First-principles data

Within HSE06 on r2SCAN geometries, an O atom (bonded to 1 In and 3 Zn; to 1 In and 4 Zn without the defect; 2.60 Å from the defect) at interstitial H (charge -1; as H on metal; nearest metals Zn at 1.6 Å, Zn at 1.7 Å, Zn at 2.6 Å, Zn at 2.6 Å and Zn at 2.8 Å) in a-InZnO (In:Zn = 1:3) (remark: such values missed their lab check; a learned potential made the glass; usually not the lowest form at this charge; includes a lasting rearrangement of the glass) is found to have a quadrupole coupling C_Q of ¹⁷O of 2.08 MHz.

Within r2SCAN with semicore states, an O atom (bonded to 2 In and 2 Zn at 2.00 to 2.15 Å) in low-density a-InGaZnO4 (ρ = 4.75 g/cm³) (melt-quench model no. 6, without defects) (remark: such values missed their lab check; a learned potential made the glass) is found to have a quadrupole coupling C_Q of ¹⁷O of -2.78 MHz.

An O atom (bonded to 3 In at 2.03 to 2.09 Å) in amorphous In-Ga-Zn oxide (In:Ga:Zn = 3:1:2) (defect-free, quenched sample 3) was studied in r2SCAN with semicore states (remark: such values missed their lab check; a learned potential made the glass), where its quadrupole coupling C_Q of ¹⁷O equals 4.46 MHz.

An O atom (bonded to 2 In and 1 Zn at 1.86 to 2.14 Å) in amorphous In-Ga-Zn oxide (In:Ga:Zn = 2:3:1) (defect-free, quenched sample 2) was studied in HSE06 on r2SCAN geometries (remark: such values missed their lab check; a learned potential made the glass), where its quadrupole coupling C_Q of ¹⁷O equals 3.69 MHz.

An O atom (bonded to 2 In and 2 Ga; 3.18 Å from the defect) at interstitial H (charge +1; as a hydroxyl; nearest metals In at 2.6 Å, In at 2.8 Å, Ga at 2.8 Å, In at 2.9 Å and Ga at 3.1 Å) in amorphous In-Ga-Zn oxide (In:Ga:Zn = 2:1:1) was studied in LAK on r2SCAN geometries (remark: such values missed their lab check; a learned potential made the glass), where its quadrupole coupling C_Q of ¹⁷O equals 2.18 MHz.

Within r2SCAN meta-GGA, an O atom (bonded to 1 In, 1 Ga and 1 Zn; 1.62 Å from the defect) at interstitial H (charge -1; as a hydroxyl; nearest metals Zn at 2.3 Å, Zn at 2.3 Å, Ga at 2.5 Å, Ga at 2.8 Å and In at 3.0 Å) in amorphous In-Ga-Zn-O (In:Ga:Zn = 1:1:2) (remark: such values missed their lab check; a learned potential made the glass; metals trap two of the electrons, and in HSE06 such forms are almost never as stable as charge +1) is found to have a quadrupole coupling C_Q of ¹⁷O of 4.65 MHz and a field-gradient asymmetry η of 0.24.

Within LAK on r2SCAN geometries, an O atom (neighbours In at 2.11 Å (which has 5 O), In at 2.14 Å (6 O), In at 2.18 Å (5 O); 2.56 Å from the defect) at an O vacancy (charge +2; the missing O was bonded to 1 In, 2 Ga and 1 Zn; nearest metals In at 2.2 Å, Ga at 2.2 Å, Ga at 2.4 Å, Zn at 3.1 Å and Ga at 3.2 Å) in amorphous In-Ga-Zn-O (In:Ga:Zn = 4:2:3) (remark: such values missed their lab check; a learned potential made the glass; the structure isn't a minimum in HSE06) is found to have a quadrupole coupling C_Q of ¹⁷O of 4.42 MHz and a field-gradient asymmetry η of 0.54.

Within r2SCAN with semicore states, an O atom (bonded to 3 In and 1 Ga at 1.88 to 2.24 Å) in amorphous In-Ga-Zn-O (In:Ga:Zn = 10:1:1) (melt-quench model no. 1, without defects) (remark: such values missed their lab check; a learned potential made the glass; the sign means little, as η is near 1) is found to have a quadrupole coupling C_Q of ¹⁷O of 2.31 MHz.